crystal  system  functional  remark  result
Mg-Hf co-doped wurtzite AlN with 8.33% Mg and 8.33% Hf on the cation sites  (0001) thin film under -1% biaxial strain, one quasirandom Al40Mg4Hf4N48 supercell  DFT-PBEsol  the same calculation in HSE06 missed its lab check  calculated electronic band gap (counting any defect levels) 2.73 eV
180° polarization domain wall on the (010) plane of orthorhombic ZrO2 (space group No. 29, Pca2_1)  with the tetragonal pattern reversed and the polar layers shifted by half a cell, at +1% biaxial strain across the polar axis  HSE06 on r2SCAN+rVV10 geometries  not checked against measurements  calculated electronic band gap (of a single domain, on the supercell's k-mesh) 5.52 eV; calculated electronic band gap (with the walls, on the supercell's k-mesh) 5.33 eV; VBM energy measured from the VBM of a single domain 0.07 eV; conduction band edge relative to a single domain's -0.12 eV
non-polar orthorhombic (Pbcn) HfO2 with La on 6.25% of the cation sites and F on 3.12% of the anion sites  stress-free, one quasi-random Hf30La2O62F2 cell  DFT-PBEsol  not checked against measurements  calculated electronic band gap (counting any defect levels) 4.73 eV
wurtzite AlN with Zn on 8.33% of the cation sites and Hf on 8.33% of the cation sites  (0001) film at +3% biaxial strain, one quasi-random Al40Zn4Hf4N48 cell  HSE06 on r2SCAN+rVV10 geometries  this method missed its lab check  calculated electronic band gap (counting any defect levels) 3.67 eV